DFT results

amorphous Ga-Zn mixed oxide with a molar Ga-to-Zn ratio of 1:2, Zn atom (neighbours O at 1.94, 2.01, 2.03 and 2.08 Å; H at 1.73 Å; nearest metal Ga at 2.72 Å; 1.73 Å from the defect) at interstitial H (charge 0; as H on metal; nearest metals Zn at 1.7 Å, Zn at 1.9 Å, Zn at 2.9 Å, Zn at 3.0 Å and Ga at 3.1 Å) by LAK on r2SCAN geometries (remark: a learned potential made the glass; this form is never the stable one in HSE06) => net s spin on the atom (in its PAW sphere) -0.012 electrons, net p spin on the atom (in its PAW sphere) -0.001 electrons, net d spin on the atom (in its PAW sphere) 0.096 electrons
gas-phase dissociation MoCl(PMe3)2⁻ → Mo(PMe3)2 + Cl⁻ by ωB97M-V//ωB97X-D3(BJ) (remark: not checked against measurements) => dissociation energy at 0 K 1.70 eV
gas-phase dissociative electron attachment e⁻ + PMe2 → PMe + CH3⁻ by PBE0-D3(BJ)//ωB97X-D3(BJ) (remark: not checked against measurements) => thermochemical threshold energy at 0 K 2.95 eV
CHCHCCHCHO* + O* → CCHCCHCHO* + OH* step on the (0001) surface of Ru by harmonic transition-state theory on RPBE//rev-vdW-DF2 => log10 of the forward rate constant in s⁻¹ (200 °C, per site at unit coverages) -1.6, log10 of the forward rate constant in s⁻¹ (300 °C, per site at unit coverages) 1.1, log10 of the forward rate constant in s⁻¹ (400 °C, per site at unit coverages) 3.0, log10 of the backward rate constant in s⁻¹ (300 °C, per site at unit coverages) 4.8
amorphous phase of InGaZnO4 (270 K/ps quench), O atom (bonded to 2 In, 1 Ga and 1 Zn at 1.90 to 2.28 Å), quenched, defect-free, sample ID 7 by DFT-r2SCAN (remark: such values missed their lab check; a learned potential made the glass; the sign means little, as η is near 1) => quadrupole coupling C_Q of ¹⁷O 1.98 MHz, field-gradient asymmetry η 0.90
wz-Zn0.67Mg0.33O with Hf and compensating vacancies on 4.17% and 4.17% of the cation lattice sites, respectively, stress-free, Zn28Mg16Hf2O48 SQS supercell, one configuration by r2SCAN+rVV10 (remark: this method missed its lab check) => optical permittivity perpendicular to c 3.58, optical permittivity along c 3.68
amorphous In-Zn mixed oxide with a molar In-to-Zn ratio of 1:1, O atom (bonded to 2 In and 2 Zn; 3.97 Å from the defect) at an O vacancy holding one H (charge +1; as H on metal; the missing O was bonded to 3 In and 1 Zn; nearest metals In at 2.0 Å, In at 2.3 Å, In at 2.5 Å, Zn at 2.6 Å and Zn at 2.6 Å) by DFT-r2SCAN (remark: not checked against measurements; a learned potential made the glass; without the cell's charged background, about 0.2 eV higher per unit of positive charge; with the core hole its sign may differ) => initial-state O 1s binding-energy shift (relative to its element's mean in the defect-free film) -0.47 eV, initial-state O 1s binding-energy shift (relative to the same atom without the defect) -0.01 eV
wurtzite-type AlN with neodymium substituted on 4.17% of the cation sites, zero external stress, random alloy modelled by one Al46Nd2N48 SQS, no domain walls by DFT (LDA) (remark: the same calculation in r2SCAN+rVV10 missed its lab check) => piezoelectric constant d33 6.7 pm/V, piezoelectric constant d31 -2.8 pm/V, piezoelectric constant d15 -4.1 pm/V, piezoelectric constant d33,f of a clamped film (along c) 4.81 pm/V
α-Al2O3 [R-3c], Hf on Al's site, net spin 0 μB at charge -1 and 1 μB at charge -2 by DFT-r2SCAN (remark: one charge would lose its carrier to a band) => mass-weighted displacement ΔQ between the charge states (-1/-2) 2.48 amu^½ Å, largest displacement of an atom between the charge states (-1/-2) 0.21 Å
monoclinic HfO2 [P21/c], S on O's site, on the O site with 3 Hf neighbours at a mean 2.08 Å, net spin 0 μB at charge +6 and 1 μB at charge +5, in a metastable form at charge +6 by DFT-r2SCAN (remark: it has rearranged away from the named sites; the same atoms are lower as another defect; one charge is never the lowest (negative U); an unsure charge correction; one vibration describes it poorly; such values missed their lab check) => effective phonon energy (charge +6, along the +6/+5 configuration coordinate) 35 meV, Huang Rhys factor (charge +5, from the geometry of charge +6) 73, effective phonon energy (charge +5, along the +6/+5 configuration coordinate) 35 meV
cyclo[CH(Si)CHCHCHCH] adsorbed on Si-terminated NiSi2(111) by rev-vdW-DF2 => net Bader charge on the adsorbate -0.94 e, work function change on adsorption (one adsorbate per 1.15 nm²) -0.43 eV, highest harmonic wavenumber of the adsorbate 3098 cm-1
amorphous SiO2 film surface with an areal OH density of 4.1/nm², reaction RuCpEt(CO)2 → Ru(C5H5)Et(CO)* + CO (RuCpEt(CO)2 = dicarbonyl(cyclopentadienyl)(ethyl)ruthenium) at a full inhibitor layer of (dimethylamino)trimethylsilane (bound by SiMe3(NMe2) + H* → SiC3H9* + C2H7N; 2.8 per nm²), less one molecule per cell,, in-plane cell area 1.45 nm² by HSE06-D3(BJ)//r2SCAN+rVV10 (remark: not checked against measurements; one patch of a glass that a learned potential made; the slab has a lower form) => transition-state energy (relative to the separated reactants) 1.72 eV, activation barrier (from the adsorbed state) 2.53 eV, shift of the transition-state energy by the inhibitor (inhibited less uninhibited surface, each at its best site) 0.42 eV, reaction energy (from the separated reactants to the adsorbed products) 1.37 eV, reaction energy (from the separated reactants to the separated products) 1.58 eV
clean TiN(100), MoCl5 adsorbed on a full inhibitor layer of benzotriazole (bound by benzotriazole → C6H4N3* + ½ H2; 5.0 per nm²), less one molecule per cell,, 1.78 nm² slab cell, gas phase at 10 Pa by transition-state theory on rev-vdW-DF2//r2SCAN+rVV10 (remark: not checked against measurements; it binds more strongly between the inhibitors; its electronic state is in doubt; the adsorbed precursor is ionized, so this holds only at about one per cell; with estimated vibrations) => log10 of the equilibrium fractional coverage by the intact molecule, ignoring reactions (400 °C) -7.0
cubic cobalt metal [Fm-3m, #225], B interstitial defect, ferromagnetic, most stable site, B next to 6 Co, B taken from α-rhombohedral B by r2SCAN on rescaled RPBE geometries (remark: the same calculation in RPBE missed its lab check on heats of solution; this functional tends to overestimate metals' moments) => solution energy (without zero-point energy) 1.32 eV
MoOF3(OH)(H2O)⁻ (aq), distorted octahedral geometry, doublet spin state by ωB97M-V/SMD//B3LYP-D4 with no outer waters => lowest Wiberg bond order from Mo to F 0.50, highest Wiberg bond order from Mo to F 0.54, Wiberg bond order from Mo to oxo 1.87, Wiberg bond order from Mo to hydroxide 0.70, Wiberg bond order from Mo to water 0.14
single Ir atom adsorbed on the Mo(110) surface at a biaxial tensile strain of 3% by transition-state theory on PBEsol with r2SCAN+rVV10's prefactor (remark: not checked against measurements) => rate per path of hopping in the easiest direction (25 °C) 0.065 s⁻¹, rate per path of hopping in the easiest direction (100 °C) 30 s⁻¹, rate per path of hopping in the easiest direction (250 °C) 32000 s⁻¹, rate per path of hopping in the easiest direction (400 °C) 1.5e+06 s⁻¹
the gas-phase dissociation IrCp(C2Me2)⁻ → IrCp⁻ + MeC≡CMe, C2Me2: 2-butyne by ωB97M-V//ωB97X-D3(BJ) (remark: not checked against measurements) => dissociation energy at 0 K 3.16 eV
the gas-phase reaction MoCpEt(CO)3 + SiH4 → MoCpH(CO)3 + SiH3Et by transition-state theory on PBE0-D3(BJ) (remark: not checked against measurements; oxidative addition wasn't searched) => log10 of the rate per molecule in s⁻¹ under 100 Pa of the co-reactant (200 °C) -25.9, log10 of the rate per molecule in s⁻¹ under 100 Pa of the co-reactant (300 °C) -20.9, log10 of the rate per molecule in s⁻¹ under 100 Pa of the co-reactant (400 °C) -17.4
GaF3(01-12) at its fivefold site, reaction Ga* + 3 F* + CH3OH(g) → Ga vacancy + GaF2(OCH3)(g) + HF(g) at a top Ga atom (originally bonded to 5 F), 2.01 nm² cell by r2SCAN+rVV10 (remark: this method missed its lab check on which materials etch) => overall reaction energy per atom removed 4.96 eV
Ge-doped antipolar orthorhombic Pbca ZrO2 with 9.38% of the cation sites occupied by Ge, stress-free, Zr29Ge3O64 SQS supercell, one configuration by HSE06 on r2SCAN+rVV10 geometries (remark: not checked against measurements) => computed band gap (counting any defect levels) 4.92 eV
vapor-phase Si2F6 splitting into two neutral SiF3 species, parent molecule: hexafluorodisilane by ωB97M-V//ωB97X-D3(BJ) (remark: not checked against measurements) => bond dissociation energy at 0 K 3.74 eV
p(2×2)-O/Ir(111) (0.25 ML, fcc hollow), Ti atom (bonded to 4 N, and to O of the surface) of intact adsorbed Ti(NMe2)4, adsorbate coverage of 0.98 per nm² by r2SCAN ΔSCF on r2SCAN+rVV10 geometries (remark: not checked against measurements; partly dissociated, with a bond stretched by over 18%; less sure for a transition metal in a compound) => core-level Ti 2p3/2 binding-energy shift (relative to Ti bonded to 4 N in gaseous Ti(NMe2)4, after adding the adsorbate-free surface's work function) 0.43 eV, initial-state part of the Ti 2p3/2 shift (relative to Ti bonded to 4 N in gaseous Ti(NMe2)4, after adding the adsorbate-free surface's work function) 2.95 eV, final-state (screening) part of the Ti 2p3/2 shift (relative to Ti bonded to 4 N in gaseous Ti(NMe2)4, after adding the adsorbate-free surface's work function) -2.52 eV
Me-amd* + SiH2* formation from SiH2N(C(CH3)(NCH3))(CH3)* on (111)-oriented, Ni/Si-terminated NiSi, Me-amd: N,N'-dimethylacetamidinate by rev-vdW-DF2 => N-Si distance in the transition state (breaking bond) 2.21 Å, magnitude of the transition state's imaginary frequency (rigid slab) 94 cm-1, net Bader charge on the adsorbate in the transition state -0.53 e, zero-point correction to the forward barrier -0.03 eV
dipolar dissociation (DD) channel e⁻ + TaF2Cl3 → F⁻ + [TaFCl3]⁺ + e⁻ (gas phase) by CCSD(T)//ωB97X-D3(BJ) (remark: not checked against measurements) => thermochemical threshold energy at 0 K 9.48 eV
gaseous CH2=CF, name: 1-fluorovinyl radical by r2SCAN-D4//ωB97X-D3(BJ) (remark: not checked against measurements) => vertical ionization energy 10.45 eV, vertical electron affinity 0.53 eV, anion vertical detachment energy 1.92 eV
gaseous HfCl3(OiPr) by PBE0-D3(BJ) => Hf-Cl distance (centre to ligand) 2.328 Å, Hf-O distance (centre to ligand) 1.857 Å, intrinsic atomic orbital charge on the central Hf 1.32 e, Bader charge on the central Hf 2.49 e
gas-phase dissociation n-Si4H10 → SiH3SiH2SiH2 + SiH3, parent molecule: tetrasilane by ωB97M-V//ωB97X-D3(BJ) (remark: not checked against measurements) => bond dissociation energy at 0 K 3.21 eV
tetragonal titanium trialuminide [I4/mmm, #139], freestanding 0.69 nm thick membrane with (112) surface orientation, made, D022 structure, 3 atomic layers by PBEsol on rescaled r2SCAN geometries (remark: functionals differ widely on its moments) => largest atomic magnetic moment 0.00 μB
beta-trisilicon tetranitride [P63/m, #176], complex of a C atom occupying a N lattice site and a H interstitial defect, charge -1, spin 1/2, on the N site with 3 Si at a mean 1.74 Å, about Cs symmetry, nucleus: Si with 4 N at 1.71 to 1.73 Å, 3.11 Å from the atom with the most spin, mean of 2 alike by r2SCAN on HSE06 geometries (remark: this charge is never the stable one) => net spin on the atom (in its Voronoi cell) 0.025 electrons
amorphous In-Zn mixed oxide with a molar In-to-Zn ratio of 1:2, O atom (bonded to 2 In and 1 Zn at 1.92 to 2.08 Å), quenched, defect-free, sample ID 2 by LAK on r2SCAN geometries (remark: such values missed their lab check; a learned potential made the glass) => quadrupole coupling C_Q of ¹⁷O 3.49 MHz
the gas-phase reaction SiH3(NMe2) + H2O → SiH3(OH) + HNMe2 by CCSD(T)//PBE0-D3(BJ) (remark: not checked against measurements) => reaction enthalpy at 298 K -34.5 kJ/mol
CH3C(O)OH···cyclo[OSiH2OSiH2OSiH2] reactant complex leading to CH3C(O)OSiH2OSiH2OSiH2OH in the gas phase, singlet; second reactant: a molecular model of a siloxane ring of three Si; surface modeled: silica by PBE0-D3(BJ)//ωB97X-D3(BJ) (remark: not checked against measurements) => enthalpy at 298 K relative to the separated reactants -27.0 kJ/mol